Task: estimate the PBEsol on HSE06 geometries result for the (V_N–H_i) defect complex in hexagonal boron nitride (at the measured lattice, charge -1, spin 1/2, about Cs symmetry, nucleus: B with 3 N at 1.42 to 1.43 Å, 2.39 Å from the atom with the most spin).
Answer: ¹¹B isotropic HFCC 3.88 MHz, b(¹¹B) (A∥ = a + 2b) 3.59 MHz, ¹¹B nuclear quadrupole coupling eQV_zz/h 3.35 MHz and net spin within the atom's Voronoi cell 0.050 electrons